Zr3NbC4 (01-18) [R-3m], slab: large by RPBE -> RPBE-calculated oxygen adsorption energy ΔE_O* -0.05 eV
Ca2PdZn2 (001) [Immm] by RPBE (remark: relaxed again to a volume 9% larger than its try's) -> RPBE-calculated oxygen adsorption energy ΔE_O* -1.53 eV
rock salt PbPo (110) by RPBE (remark: relaxed again to a volume 8% larger than its try's) -> RPBE-calculated oxygen adsorption energy ΔE_O* 1.91 eV, ΔE_ads(CO) at the RPBE level -0.02 eV, O adsorption energy minus CO adsorption energy (RPBE) 1.93 eV
CaFe4B4 (110) [P4_2/n] by RPBE -> RPBE-calculated oxygen adsorption energy ΔE_O* -1.598 eV
Ba2DyCu3O7 [Pmmm], (001) surface by RPBE -> RPBE-calculated oxygen adsorption energy ΔE_O* 2.42 eV, ΔE_ads(OH) at the RPBE level 0.71 eV, O adsorption energy minus OH adsorption energy (RPBE) 1.71 eV
Mo5GeB2 (110) [I4/mcm], slab: large by RPBE -> RPBE-calculated oxygen adsorption energy ΔE_O* -1.544 eV
Mn3Co4Ge [Im-3m], (110) surface, slab: large by RPBE -> RPBE-calculated oxygen adsorption energy ΔE_O* -0.875 eV
Zr2InN MAX phase (10-10) by RPBE -> RPBE-calculated oxygen adsorption energy ΔE_O* -1.813 eV